Crystal	System	Method	Remark	Result
bare Ta(110) surface	B atom (in B2H4; bonded to 2 H and B, and to 3 Ta of the surface; one of 2 alike) of reacted B2H6 (split into 2 × BH2 (on Ta) and 2 × H (on Ta)), adsorbed at an areal density of 0.81/nm²	PBEsol ΔSCF on r²SCAN+rVV10 geometries	its lab check passed, but had no case like this; other products may be lower	core-level B 1s binding energy (from the Fermi level, calibrated to one measured line) 188.11 eV
β-Si₃N₄(0001) with 6.0 NH₂/nm² and 6.0 NH/nm²	band of the symmetric N-H stretch of weakly hydrogen-bonded NH2 bonded to Hf and Si (one mode per cell) at the reacting site after the step N-Hf(NH2)(NEtMe)2* + NH3 → N-Hf(NH2)2(NEtMe)* + HNEtMe (earlier: Hf(NEtMe)4 binds at N-H and loses NEtMe as HNEtMe, then NH3 replaces the grafted group's NEtMe with NH2, releasing HNEtMe), 1.5 nm² supercell	r²SCAN+rVV10	such values missed their lab check in r2SCAN+rVV10; the product may have lower forms; rough for a hydrogen-bonded group	anharmonic wavenumber (Morse estimate) 3296 cm-1
α-cristobalite SiO2(101) with 4.9 F per nm²	recoil ejection of SiF from the surface, kick 50° from the outward normal at a random open azimuth to the group SiF as a whole, which has 3 Si-O bonds to the surface and whose Si lies 1.45 Å below the highest atom, 1.63 nm² cell at 0 K	r²SCAN molecular dynamics	not checked against measurements; a weaker kick sends it skimming sideways, and might free it in the end; the threshold for a recoil of one of its atoms alone could be quite different	threshold recoil energy 29.1 eV; ratio of the threshold recoil energy to the frozen-atom removal energy 1.80
Hf-site Al near the a-HfO₂/a-Al₂O₃ interface	5.5 Å into the amorphous HfO2 from interface 2, at a site bonded to 6 O, Fermi level at the VBM of amorphous HfO2, against fcc Al and hcp Hf	r2SCAN meta-GGA	one site in one model; not checked against measurements	formation energy (charge 0) 4.22 eV; formation energy (charge -1) 4.41 eV
amorphous In-Ga-Zn oxide (In:Ga:Zn = 1:3:6)	O atom (bonded to 1 In, 1 Ga and 1 Zn; 2.95 Å from the defect) at an O vacancy holding two H (charge 0; as two H on metals; the missing O was bonded to 3 In and 1 Zn; nearest metals Zn at 2.3 Å, In at 2.3 Å, In at 2.4 Å, In at 2.5 Å and In at 3.0 Å)	LAK on r²SCAN geometries	such values missed their lab check; a learned potential made the glass	quadrupole coupling C_Q of ¹⁷O 4.53 MHz
amorphous indium-zinc oxide (1:2 In:Zn)	O atom (bonded to 2 In and 1 Zn; 3.92 Å from the defect) at an O vacancy (charge +2; the missing O was bonded to 3 In and 1 Zn; nearest metals In at 2.2 Å, Zn at 2.2 Å, In at 2.5 Å, In at 2.5 Å and Zn at 3.2 Å)	HSE06 on r²SCAN geometries	such values missed their lab check; a learned potential made the glass; includes a lasting rearrangement of the glass	quadrupole coupling C_Q of ¹⁷O 4.82 MHz
amorphous gallium-zinc oxide (1:1 Ga:Zn)	O atom (neighbours Ga at 1.82 Å (which has 3 O), Ga at 1.89 Å (4 O), Zn at 1.93 Å (3 O); 2.92 Å from the defect) at an O vacancy (charge +2; the missing O was bonded to 2 Ga and 2 Zn; nearest metals Ga at 2.5 Å, Zn at 2.6 Å, Zn at 3.0 Å, Ga at 3.1 Å and Zn at 3.1 Å)	r²SCAN with a full core hole	such values missed their lab check; a learned potential made the glass	shift of the onset of the O K-edge absorption (relative to the same atom without the defect) -0.15 eV; shift of the centroid of the O K-edge absorption (relative to the same atom without the defect) -0.01 eV
the aqueous cleavage of the Sn-O bond of Sn(OH)3-OSn(OH)3 (a cluster model of SnO2) by HF2⁻	4 further explicit waters, etchant at 1 mol/L, a path on which the metal first binds the new group	B3LYP-D4/C-PCM	this method missed its lab check; the metal has fewer neighbors than in many solids, so may react far more easily than its film; the metal may hold too few waters; ωB97M-V's barriers on metals are below measured ones; forms with a further bridge, which can be much lower, were left out	Gibbs energy rise at 25 °C (between the two points that set ωB97M-V's barrier) 54.3 kJ/mol
reactant complex of the gas-phase reaction MoO2(acac)2 + cyclo[NHSiH2NHSiH2] → MoO2(NHSiH2NHSiH2OC(CH3)(CHC(O)(CH3)))(acac)	singlet; second reactant: a molecular model of a silazane ring of two Si; surface modeled: silicon nitride; acac: acetylacetonate	PW6B95-D3(BJ)//ωB97X-D3(BJ)	not checked against measurements; a structure keeps a stray imaginary mode	enthalpy at 298 K relative to the separated reactants -36.1 kJ/mol
third saddle point on the path by which the HF₂⁻ anion cleaves the Si–N bond of the silicon nitride model compound SiF₃-N(SiH₃)₂ in water	2 further explicit waters, etchant at 1 mol/L, associative path; at this point: 2 H transfers	B3LYP-D4/C-PCM	-	Si-N distance (bond to the leaving group) 1.851 Å; magnitude of the imaginary frequency 103 cm-1
amorphous In-Zn oxide (In:Zn = 5:1)	In atom (bonded to 4 O; to 5 O without the defect; 3.58 Å from the defect) at interstitial H (charge -1; as H on metal; nearest metals In at 1.9 Å, In at 2.0 Å, Zn at 2.7 Å, In at 2.9 Å and In at 3.5 Å)	r2SCAN meta-GGA	such values missed their lab check, which had only other elements; a learned potential made the glass; usually not the lowest form at this charge; includes a lasting rearrangement of the glass	quadrupole coupling C_Q of ¹¹⁵In 176 MHz; field-gradient asymmetry η 0.83
bixbyite Y₂O₃	hydrogen–germanium defect pair (Hᵢ–Ge_Y), charge +2, C1 symmetry, local vibrational mode: the highest of 3 found about its light atoms, mainly a stretch of O-H	r2SCAN meta-GGA	rough, as the stretch pulls hard on its neighbours	isotope shift of the harmonic wavenumber (D in place of the defect's H) -900.2 cm-1; harmonic H/D wavenumber ratio (D in place of the defect's H) 1.374; isotope shift of the harmonic wavenumber (¹⁸O in place of ¹⁶O at an O 0.99 Å from the defect's H) -10.6 cm-1
baddeleyite-type HfO₂	substitutional tungsten on the hafnium site (W_Hf)	HSE06 hybrid DFT	-	distance from the W atom to its nearest neighbour, O (charge -3) 2.02 Å; displacement of the W atom from the lattice site (charge -3) 0.64 Å; distance from the W atom to its nearest neighbour, O (charge -4) 2.09 Å; displacement of the W atom from the lattice site (charge -4) 0.66 Å
amorphous In-Ga oxide (In:Ga = 3:1)	Ga atom (bonded to 4 O; 3.65 Å from the defect) at an O vacancy holding one H (charge +1; as H on metal; the missing O was bonded to 2 In and 2 Ga; nearest metals Ga at 1.9 Å, In at 2.3 Å, Ga at 2.4 Å, In at 2.5 Å and Ga at 3.4 Å)	LAK on r²SCAN geometries	such values missed their lab check; a learned potential made the glass; the structure isn't a minimum in HSE06; includes a lasting rearrangement of the glass	quadrupole coupling C_Q of ⁷¹Ga 21.9 MHz
unsupported 5-cation-layer Hf₀.₅Zr₀.₅O₂ (101) slab cleaved from the tetragonal P42/nmc phase	Miller indices referred to a 3.6 × 3.6 × 5.2 Å cell, alternating Hf and Zr planes, 4 O adsorbed as peroxide per 45 Å² cell on each surface	PBEsol on r²SCAN+rVV10 geometries	not checked against measurements; it may have no barrier to the lower form; only metastable	surface energy (mean of both faces, relative to the crystal and free O2 at 0 K) 1.76 J/m²; energy relative to the bulk monoclinic (P21/c) phase and free O2 at 0 K 603.1 meV per cation; magnitude of the difference between its faces' vacuum levels 0.06 eV
W(CO)6 adsorbed on W(110), with half a layer of O in threefold hollows (2×1)	coverage 0.88 per nm², intact	rev-vdW-DF2	not checked against measurements; at best metastable, as a reacted form is lower in r2SCAN+rVV10	adsorption energy (negative if bound) -0.70 eV